DFT results

Rb₄La₃ScSe₈ (space group R3̄m, no. 166) / r²SCAN+rVV10 / calculated VBM–CBM gap 2.20 eV